DFT results

crystal  space group  functional  result
TaSi<sub>3</sub>C<sub>2</sub>Ge<sub>2</sub>  P3m1, trigonal  PET-MAD-S 1.6 (machine-learned potential)  mean atomic volume 14.2 A^3/atom
Al<sub>4</sub>P<sub>3</sub>As  Pmm2, orthorhombic  PET-MAD-S 1.6 (machine-learned potential)  mean atomic volume 21.1 A^3/atom
LuCoMnSi<sub>2</sub>  I-4m2, tetragonal  SevenNet-0 (machine-learned potential)  B<sub>0</sub> 146 GPa
Cs<sub>2</sub>SiCl<sub>2</sub>F<sub>4</sub>  I4/mmm, tetragonal  vdW-DF-C09  mean atomic volume 20.3 A^3/atom